DFT-r2SCAN run on Cd2SnO4 in Pbam finished: ΔHf = -1.55 eV/atom
PET-OMAD-S (machine-learned potential) run on RbKZn2P2 in P-3m1 finished: ΔHf = -0.43 eV/atom